- adlayer of CH3C on the Al-terminated (10-11) surface of Ni2Al3, 1.21 nm² cell: RPBE//rev-vdW-DF2 (remark: not checked against measurements; the surface itself rearranges; a forced packing, past saturation) ΔEf per adsorbate at 9.9 nm^-2 vs. CH4(g) and H2(g), mean 3.20 eV